Computed values

compound; symmetry; method; net moment without the 4f moments of Nd [μB per formula unit]; magnetisation without the 4f moments of Nd [T]
CeNdO₂Br₂; P4mm; r²SCAN+rVV10; 1; 0.095